Calculated properties

monoclinic Nb2SnSiAs2 (space group P21/m), 2 + 2 superlattice by PET-OMat-S (machine-learned potential) -> shear modulus (Hill average) 73.32 GPa, Young's modulus (Hill average) 184.4 GPa, Poisson's ratio (Hill average) 0.258, longitudinal speed of sound in a polycrystal 5.539 km/s, transverse speed of sound in a polycrystal 3.165 km/s, elastic Debye temperature 397.8 K
Zr2TeSe (space group P21/c), 2 + 2 superlattice by PET-OMAD-S (machine-learned potential) -> shear modulus (Hill average) 45.62 GPa, Young's modulus (Hill average) 118.4 GPa, Poisson's ratio (Hill average) 0.298, longitudinal speed of sound in a polycrystal 4.639 km/s, transverse speed of sound in a polycrystal 2.489 km/s, elastic Debye temperature 295.6 K
Ba2Sr2AgAuO4F2 (space group C2/m), 4 + 4 superlattice by SevenNet-l3i5 (machine-learned potential) -> shear modulus (Hill average) 11.16 GPa, Young's modulus (Hill average) 30.64 GPa, Poisson's ratio (Hill average) 0.372, longitudinal speed of sound in a polycrystal 3.172 km/s, transverse speed of sound in a polycrystal 1.431 km/s, elastic Debye temperature 172.1 K
tetragonal MnIrPt2 (space group P4/mmm) by PBEsol (remark: not the ground state) -> shear modulus (Hill average) 141.9 GPa, Young's modulus (Hill average) 363.5 GPa, elastic constant C11 411.6 GPa, elastic constant C12 211.4 GPa, elastic constant C13 203.9 GPa, elastic constant C33 427.1 GPa
orthorhombic Sc2CoNiZn2 (space group Pmma), 1 + 1 superlattice by MACE-MPA-0 (machine-learned potential) -> shear modulus (Hill average) 37.46 GPa, Young's modulus (Hill average) 100.4 GPa, Poisson's ratio (Hill average) 0.340, longitudinal speed of sound in a polycrystal 4.982 km/s, transverse speed of sound in a polycrystal 2.453 km/s, elastic Debye temperature 332.2 K
tetragonal TiSnS4 (space group P-4m2), 2 + 2 superlattice by PET-OMat-S (machine-learned potential) -> shear modulus (Hill average) 25.30 GPa, Young's modulus (Hill average) 62.78 GPa, Poisson's ratio (Hill average) 0.241, longitudinal speed of sound in a polycrystal 4.503 km/s, transverse speed of sound in a polycrystal 2.631 km/s, elastic Debye temperature 308.5 K
tetragonal La2ZrTiGe2 (space group P-4m2) by MACE-MPA-0 (machine-learned potential) -> shear modulus (Hill average) 28.21 GPa, Young's modulus (Hill average) 72.54 GPa, elastic constant C11 102.4 GPa, elastic constant C12 63.67 GPa, elastic constant C13 34.27 GPa, elastic constant C33 65.58 GPa
HfBiSb (space group P4/nmm), 1 + 1 superlattice by PET-MAD-S 1.6 (machine-learned potential) -> shear modulus (Hill average) 32.63 GPa, Young's modulus (Hill average) 86.61 GPa, elastic constant C11 118.1 GPa, elastic constant C12 90.83 GPa, elastic constant C13 44.49 GPa, elastic constant C33 156.5 GPa
orthorhombic Nb2Pd3Pt3 (space group Pmmn), 2 + 2 superlattice by MACE-MPA-0 (machine-learned potential) -> shear modulus (Hill average) 101.4 GPa, Young's modulus (Hill average) 266.0 GPa, Poisson's ratio (Hill average) 0.311, longitudinal speed of sound in a polycrystal 5.094 km/s, transverse speed of sound in a polycrystal 2.667 km/s, elastic Debye temperature 353.4 K
rhombohedral Ba3PtAu8 (space group R-3m) by PET-OMat-S (machine-learned potential) -> shear modulus (Hill average) 10.29 GPa, Young's modulus (Hill average) 29.50 GPa, elastic constant C11 78.66 GPa, elastic constant C12 67.87 GPa, elastic constant C13 66.18 GPa, elastic constant C33 108.3 GPa
tetragonal TaNb2WGa2 (space group P4mm), 1 + 1 superlattice by PET-OMat-S (machine-learned potential) -> shear modulus (Hill average) 84.24 GPa, Young's modulus (Hill average) 217.9 GPa, Poisson's ratio (Hill average) 0.293, longitudinal speed of sound in a polycrystal 5.064 km/s, transverse speed of sound in a polycrystal 2.739 km/s, elastic Debye temperature 353.9 K
tetragonal Ba4ZnCd (space group P4/mmm), 1 + 1 superlattice by PET-OMAD-S (machine-learned potential) -> shear modulus (Hill average) 11.87 GPa, Young's modulus (Hill average) 27.71 GPa, Poisson's ratio (Hill average) 0.167, longitudinal speed of sound in a polycrystal 2.490 km/s, transverse speed of sound in a polycrystal 1.574 km/s, elastic Debye temperature 148.3 K